Simulation summary

[hybrid DFT (HSE06)] Ta4Nb3VC8 in #10, neutral carbon interstitial (C_i), 32-atom cell, from the pure elements (remark: doubtful: it includes the strain energy of another functional's geometry): energy of formation = 3.95 eV
[SCAN] W3Mo4 in #139, neutral molybdenum-site vacancy (VMo) (site 2 of 2), 35-atom cell, Mo-rich (remark: doubtful: it includes the strain energy of another functional's geometry): energy of formation = 3.56 eV
[DFT (r2SCAN)] Ca2PtAuN in #123, neutral nitrogen-site vacancy (VN), 30-atom cell, from the pure elements: energy of formation = 1.28 eV
[hybrid DFT (HSE06)] Y2Ir3AuSi4 in #21, neutral gold-site vacancy (VAu), 40-atom cell, from the pure elements (remark: doubtful: it includes the strain energy of another functional's geometry): energy of formation = 0.54 eV
[r²SCAN+D3(BJ)] In2Al5Sb7 in #119, neutral indium-site vacancy (VIn), 28-atom cell, from the pure elements (remark: doubtful: it includes the strain energy of another functional's geometry): energy of formation = 3.12 eV
[DFT (LDA)] ScZnSn in #62, neutral zinc-site vacancy (VZn), 24-atom cell, from the pure elements (remark: doubtful: it includes the strain energy of another functional's geometry): energy of formation = 0.50 eV
[PET-OMAD-S (machine-learned potential)] Pt4Pd5In4 in #2, neutral platinum-site vacancy (VPt) (site 1 of 2), 26-atom cell, from the pure elements: energy of formation = 0.90 eV
[DFT (r2SCAN)] TiTa3NbC5 in #8, neutral carbon-site vacancy (VC) (next to 1 Nb and 5 Ta), 30-atom cell, from the pure elements: energy of formation = 0.66 eV
[DFT (LDA)] ordered Sr0.5Ca0.5Ag in #51, neutral silver-site vacancy (VAg) (next to 2 Ag, 6 Ca and 1 Sr), 32-atom cell, from the pure elements (remark: doubtful: it includes the strain energy of another functional's geometry): energy of formation = 1.06 eV
[DFT (PBEsol)] Mg4Ta3TiN8 in #166, neutral titanium-on-magnesium antisite defect (TiMg) (site 1 of 2), 32-atom cell, from the pure elements: energy of formation = -1.32 eV
[DFT (r2SCAN)] ZrIr7 in #225, neutral hydrogen interstitial defect (H_i), 32-atom cell, Ir-rich: energy of formation = 0.77 eV
[rVV10] ordered Zr0.2Ti0.8S2 in #164, neutral zirconium interstitial (Zr_i), 45-atom cell, from the pure elements (remark: doubtful: the cell, or its vacuum, may be too small for this result): energy of formation = -2.75 eV
[PET-OMat-S (machine-learned potential)] Sc3NbPd12 in #123, neutral palladium-on-scandium antisite defect (PdSc) (site 1 of 2), 32-atom cell, from the pure elements: energy of formation = 3.27 eV
[vdW-DF3-opt2] ordered Hg0.75Zn0.25Se0.5Te0.5 in #6, neutral mercury-site vacancy (VHg) (site 2 of 3), 32-atom cell, from the pure elements: energy of formation = 0.62 eV
[r²SCAN+SOC] Y3PtAl3Ge2 in #189, neutral germanium-on-aluminum antisite defect (GeAl), 27-atom cell, from the pure elements (remark: doubtful: it includes the strain energy of another functional's geometry): energy of formation = 0.78 eV
[r²SCAN+rVV10] Ti2TaFe in #123, neutral carbon interstitial defect (C_i), 32-atom cell, from the pure elements: energy of formation = -1.81 eV
[r²SCAN+SOC] Nb2Pt9Au in #123, neutral hydrogen interstitial defect (H_i), 24-atom cell, from the pure elements (remark: doubtful: it includes the strain energy of another functional's geometry): energy of formation = 0.65 eV
[rVV10] TiSn3S5Se3 in P1, neutral S vacancy (site 5 of 5), 24-atom cell, from the pure elements: energy of formation = 0.96 eV
[hybrid DFT (HSE06)] CaLaCo4 in F-43m, neutral Ca-on-La antisite, 24-atom cell, from the pure elements (remark: doubtful: it includes the strain energy of another functional's geometry): energy of formation = -2.07 eV
[hybrid DFT (HSE06)] In7P2Sb5 in #1, neutral phosphorus-site vacancy (VP) (site 1 of 2), 28-atom cell, from the pure elements (remark: doubtful: it includes the strain energy of another functional's geometry): energy of formation = 2.68 eV
[PET-OMat-S (machine-learned potential)] Ti2FeCoSb2 in #122, neutral carbon interstitial defect (C_i), 24-atom cell, from the pure elements: energy of formation = 2.15 eV
[DFT (PBEsol)] HfGe2SiO8 in #6, neutral silicon-site vacancy (VSi), 48-atom cell, from the pure elements: energy of formation = 13.24 eV
[DFT (r2SCAN)] Mg3Y2Si3N8 in #6, neutral nitrogen-site vacancy (VN) (site 4 of 6), 32-atom cell, from the pure elements: energy of formation = 3.70 eV
[rev-vdW-DF2] Hf4SnSe10 in #12, neutral tin interstitial (Sn_i), 30-atom cell, from the pure elements (remark: doubtful: it includes the strain energy of another functional's geometry): energy of formation = 0.20 eV